DFT results

Formula & Symmetry & System & Method & Remark & Formation energy E$_f$ [eV] \\
\hline
HfAu$_2$ & I4/mmm & neutral gold on the hafnium site ($\mathrm{Au_{Hf}}$), supercell of 27 atoms, under hafnium-rich conditions & MACE-MPA-0 (machine-learned potential) & - & 2.43 \\
Ta$_2$NbNi$_3$Al$_6$ & Cm & neutral tantalum monovacancy ($\mathrm{V_{Ta}}$) (next to 7 Al, 5 Ni and 2 Ta), pure-element reservoirs, 36-atom supercell & PET-MAD-S 1.6 (machine-learned potential) & - & 1.43 \\
Sc$_8$CN$_3$S$_3$ & R$\bar{3}$m & neutral native nitrogen interstitial ($\mathrm{N_{i}}$), pure-element reservoirs, 30-atom supercell & MACE-MPA-0 (machine-learned potential) & - & -2.97 \\
TiNb$_4$C$_4$ & I4/m & neutral titanium monovacancy ($\mathrm{V_{Ti}}$), pure-element reservoirs, 36-atom supercell & r²SCAN+D3(BJ) & - & 4.06 \\
ScGeSe & P4/nmm & neutral selenium monovacancy ($\mathrm{V_{Se}}$), pure-element reservoirs, 24-atom supercell & r²SCAN & - & 2.29 \\
cubic Yb$_4$As$_3$ & - & neutral ytterbium monovacancy ($\mathrm{V_{Yb}}$), supercell of 28 atoms, under ytterbium-rich conditions & MACE-MPA-0 (machine-learned potential) & - & 3.99 \\
Nb$_2$Ru$_2$Au & P4/mbm & neutral ruthenium on the niobium site ($\mathrm{Ru_{Nb}}$), pure-element reservoirs, 30-atom supercell & HSE06 & doubtful: it includes the strain energy of another functional's geometry & 1.93 \\
Ga4Se3S & Pmc21 & neutral Ga vacancy (site 3 of 4), 32-atom cell, from the pure elements & rVV10 & - & 2.34 \\
Ca$_5$InSi$_2$ & Fmmm & neutral native silicon interstitial ($\mathrm{Si_{i}}$), pure-element reservoirs, 32-atom supercell & HSE06 & doubtful: it includes the strain energy of another functional's geometry & 0.52 \\
Y$_4$PtGa$_3$ & P1 & neutral gallium monovacancy ($\mathrm{V_{Ga}}$) (site 1 of 3), pure-element reservoirs, 32-atom supercell & r²SCAN & - & 2.32 \\
Nb2WVS8 & Pmm2 & neutral Nb vacancy (site 2 of 2), 24-atom cell, from the pure elements & rVV10 & doubtful: the cell, or its vacuum, may be too small for this result & 4.60 \\
ordered Ga$_{0.125}$Al$_{0.875}$N & Fmm2 & neutral nitrogen monovacancy ($\mathrm{V_{N}}$) (site 2 of 5), pure-element reservoirs, 64-atom supercell & GAM & doubtful: it includes the strain energy of another functional's geometry & 3.57 \\
V$_5$GaB$_2$ & I4/mcm & neutral vanadium monovacancy ($\mathrm{v_{V}}$) (14-fold site), pure-element reservoirs, 32-atom supercell & SCAN+rVV10 & doubtful: it includes the strain energy of another functional's geometry & 3.30 \\
Ba$_3$Mg$_4$Au$_4$ & Immm & neutral gold monovacancy ($\mathrm{V_{Au}}$) (next to 3 Ba and 6 Mg), pure-element reservoirs, 33-atom supercell & PET-MAD-S 1.6 (machine-learned potential) & - & 2.18 \\
Hf3FeCo2 & P-3m1 & neutral Co-on-Hf antisite (next to 4 Co and 4 Fe), 36-atom cell, from the pure elements & MACE-MPA-0 (machine-learned potential) & - & 1.45 \\
Zr$_3$TiWSi$_3$ & P$\bar{6}$c2 & neutral titanium on the tungsten site ($\mathrm{Ti_{W}}$), pure-element reservoirs, 32-atom supercell & PBEsol & - & -1.01 \\
Sc4PdCu2Ga & R-3m & neutral Cu vacancy, 32-atom cell, from the pure elements & PBEsol & - & 1.04 \\
Ti$_3$GeO$_8$ & P2 & neutral titanium monovacancy ($\mathrm{V_{Ti}}$) (site 1 of 3), pure-element reservoirs, 24-atom supercell & rMS-RPBEl & doubtful: it includes the strain energy of another functional's geometry & 14.61 \\
In$_4$GaAl$_3$N$_8$ & Cm & neutral indium monovacancy ($\mathrm{V_{In}}$) (site 4 of 4), pure-element reservoirs, 32-atom supercell & r²SCAN+D4 & - & 5.94 \\
barium manganese rhodium phosphide (BaMnRhP2) & I-4m2, tetragonal & neutral Ba vacancy (V_Ba), 25-atom supercell, referenced to the pure elements & SevenNet-l3i5 (machine-learned potential) & - & 2.14 \\
Ga$_3$PAs$_2$ & Pm & neutral arsenic monovacancy ($\mathrm{V_{As}}$) (site 2 of 4), pure-element reservoirs, 24-atom supercell & PBEsol & - & 2.88 \\
Hf$_2$NbS$_3$Te$_3$ & P3m1 & neutral native hafnium interstitial ($\mathrm{Hf_{i}}$), pure-element reservoirs, 36-atom supercell & r²SCAN+D3(BJ) & - & -1.71 \\
CsSrF$_3$ & R$\bar{3}$c & neutral fluorine monovacancy ($\mathrm{V_{F}}$), pure-element reservoirs, 30-atom supercell & r²SCAN+D3(BJ) & - & 6.63 \\
BiGaO$_3$ & Cm & neutral bismuth monovacancy ($\mathrm{V_{Bi}}$), pure-element reservoirs, 30-atom supercell & r²SCAN & - & 6.26 \\